{"compound": "hexagonal CdS (cadmium sulfide)", "space_group": "P63mc", "system": "fixed CdSe cell", "method": "Stillinger-Weber (force field)", "bulk modulus [GPa]": 45, "experiment": "unstrained CdS (wurtzite, P63mc): bulk modulus 62.7 GPa"}
{"compound": "cubic Mn2Ru2O7 (manganese ruthenium oxide)", "space_group": "Fd-3m", "method": "PBE+U", "lattice constant a [Å]": 9.991}
{"compound": "orthorhombic Mn2InB2 (manganese indium boride)", "space_group": "Cmmm", "system": "shear strain of +5.4% between the [001] and [100] directions", "method": "DFT-LDA", "density of states within about 0.2 eV of the Fermi level [states/eV per atom]": 0.731}
{"compound": "rhombohedral Pb2GeSi", "space_group": "R3m", "method": "GGA-PBEsol", "energy of formation [eV per atom]": 0.4}
{"compound": "monoclinic As2Se3", "space_group": "C2/m", "system": "under biaxial strain of +2% in the (100) plane, other dimensions fixed", "method": "PET-OMat-S+D3(BJ) (machine-learned potential)", "energy relative to the unstrained cell [meV/atom]": 5.669, "mean in-plane stress, positive in tension [GPa]": 1.851}
{"compound": "trigonal GaAlAsSb", "space_group": "P3m1", "method": "PBE0", "remark": "doubtful: the run may have ended in a false, metastable or unconverged electronic or spin state", "calculated band gap [eV]": 0.6}
{"compound": "cubic CoTiAl intermetallic", "space_group": "F-43m", "method": "SevenNet-l3i5 (machine-learned potential)", "volume [Å³ per atom]": 17}
{"compound": "rhombohedral TaC (tantalum carbide)", "space_group": "R3m", "method": "GGA-PBEsol", "density [g/cm³]": 11.68, "mean distance to the nearest neighbour [Å]": 2.068, "lattice constant a [Å]": 3.407, "lattice constant c [Å]": 90.08, "mean distance from the Ta site to its 4 nearest neighbours [Å]": 2.074, "experiment": "TaC (Fm-3m): density 14.48 g/cm³ (theoretical density)"}